fragmentation of gaseous GeCl2(OH2)⁺ to GeCl(OH2)⁺ and a neutral Cl atom by ωB97M-V//ωB97X-D3(BJ) (remark: not checked against measurements) -> dissociation energy at 0 K 1.44 eV
cleavage of free InClI2⁺ into InClI and I with the charge retained on the I fragment by ωB97M-V//ωB97X-D3(BJ) (remark: not checked against measurements) -> dissociation energy at 0 K 3.31 eV
CF2I⁻ formation by gas-phase elimination of atomic Br from CF2BrI⁻ by ωB97M-V//ωB97X-D3(BJ) (remark: not checked against measurements) -> dissociation energy at 0 K 1.61 eV
reaction Ru(CO)4(N2)⁺(g) → Ru(CO)4(g) + N2⁺(g) by ωB97M-V//ωB97X-D3(BJ) (remark: not checked against measurements; far from the other functionals) -> dissociation energy at 0 K 9.15 eV
the gas-phase dissociation XeF4⁺ → XeF3 + F⁺ by ωB97M-V//ωB97X-D3(BJ) (remark: not checked against measurements) -> dissociation energy at 0 K 7.11 eV
the gas-phase dissociation iPrCpH⁺ → iPrCp⁺ (rearranged) + H, parent molecule: 1-isopropylcyclopentadiene by ωB97M-V//ωB97X-D3(BJ) (remark: not checked against measurements) -> dissociation energy at 0 K 2.69 eV
the gas-phase dissociation Ta(NtBu)(OH)3⁺ → Ta(NtBu)(OH)2⁺ + OH by ωB97M-V//ωB97X-D3(BJ) (remark: not checked against measurements) -> dissociation energy at 0 K 4.29 eV
gas-phase dissociation Hhfac⁺ → CF3C(OH)CC(O)CF3⁺ (rearranged) + H, parent molecule: hexafluoroacetylacetone (enol) by ωB97M-V//ωB97X-D3(BJ) (remark: not checked against measurements) -> dissociation energy at 0 K 4.32 eV
gas-phase dissociation InMe2(NH3)⁻ (in loosely held pieces) → InMe(NH3) + CH3⁻ by ωB97M-V//ωB97X-D3(BJ) (remark: not checked against measurements) -> dissociation energy at 0 K 2.15 eV
fragmentation of gaseous MoO3⁺ to MoO2⁺ and a neutral O atom by ωB97M-V//ωB97X-D3(BJ) (remark: not checked against measurements) -> dissociation energy at 0 K 3.33 eV
the gas-phase dissociation SiH3(dmae)⁺ (rearranged) → SiH2(dmae)⁺ + H, dmae: 2-dimethylaminoethoxo by ωB97M-V//ωB97X-D3(BJ) (remark: not checked against measurements) -> dissociation energy at 0 K 0.56 eV
the gas-phase dissociation SnMe3(NH2)⁺ → SnMe2(NH2) + CH3⁺ by ωB97M-V//ωB97X-D3(BJ) (remark: not checked against measurements) -> dissociation energy at 0 K 4.44 eV
gas-phase elimination of an atomic bromine anion from ZrCl3Br⁻ to leave ZrCl3 by ωB97M-V//ωB97X-D3(BJ) (remark: not checked against measurements) -> dissociation energy at 0 K 2.62 eV
gas-phase dissociation InMe(NMe2)2⁺ → InMe(NMe2) + NMe2⁺ by ωB97M-V//ωB97X-D3(BJ) (remark: not checked against measurements; a ground state's spin is unsure; the ion is taken intact, though it has a lower isomer) -> dissociation energy at 0 K 4.36 eV
the gas-phase dissociation Ge(vinyl)2⁺ → Ge(vinyl)⁺ + C2H3 by ωB97M-V//ωB97X-D3(BJ) (remark: not checked against measurements) -> dissociation energy at 0 K 2.11 eV
the gas-phase dissociation ZrF3(OH)⁻ → ZrF3⁻ + OH by ωB97M-V//ωB97X-D3(BJ) (remark: not checked against measurements) -> dissociation energy at 0 K 4.71 eV
gas-phase elimination of an atomic sulfur anion from MoSCl2⁻ to leave MoCl2 by ωB97M-V//ωB97X-D3(BJ) (remark: not checked against measurements; unsure, as CCSD(T) disagrees) -> dissociation energy at 0 K 4.86 eV
gas-phase dissociation MoF5(NHtBu)⁺ → MoF4(NHtBu) + F⁺ by ωB97M-V//ωB97X-D3(BJ) (remark: not checked against measurements; the ion is at best metastable) -> dissociation energy at 0 K 11.03 eV
the gas-phase dissociation c-C3F6O⁻ (rearranged) → C2F3O (SMILES F[C]1OC1(F)F) + CF3⁻, parent molecule: hexafluoropropylene oxide by ωB97M-V//ωB97X-D3(BJ) (remark: not checked against measurements) -> dissociation energy at 0 K 4.20 eV
fragmentation of gaseous ZrOCl⁺ to ZrCl⁺ and a neutral O atom by ωB97M-V//ωB97X-D3(BJ) (remark: not checked against measurements) -> dissociation energy at 0 K 7.17 eV
reaction W(CO)3(N2)⁺(g) → W(CO)3(g) + N2⁺(g) by ωB97M-V//ωB97X-D3(BJ) (remark: not checked against measurements; far from the other functionals) -> dissociation energy at 0 K 9.30 eV
gas-phase dissociation GeCl2(OtBu)⁻ → GeCl(OtBu) + Cl⁻ by ωB97M-V//ωB97X-D3(BJ) (remark: not checked against measurements) -> dissociation energy at 0 K 1.74 eV
ScCl2(OH2)⁻ formation by gas-phase elimination of atomic Cl from ScCl3(OH2)⁻ by ωB97M-V//ωB97X-D3(BJ) (remark: not checked against measurements; spin-contaminated) -> dissociation energy at 0 K 5.40 eV
the gas-phase dissociation PbF3⁻ → PbF2⁻ + F by ωB97M-V//ωB97X-D3(BJ) (remark: not checked against measurements) -> dissociation energy at 0 K 5.17 eV